| Compound | Symmetry | Case | Method | Magnetic-ion PDOS normalized to the total DOS at the poorer DMFT gap edge (0 when the gap is absent or determined by a wide band) [%] |
|---|---|---|---|---|
| ZrFe5Si3 | P4/mmm | double counting: fixed, kelvin: 600 | r2SCAN+DMFT at 600 K with a fixed double counting | 0.00 |
| hcp nickel | - | double counting: fixed, kelvin: 600 | r2SCAN+DMFT at 600 K with a fixed double counting | 0.00 |
| Co2MnGe | Fm-3m | double counting: fixed, kelvin: 600 | r2SCAN+DMFT at 600 K with a fixed double counting | 0.00 |
| dicobalt boride | I4/mcm | double counting: fixed, kelvin: 600 | r2SCAN+DMFT at 600 K with a fixed double counting | 0.00 |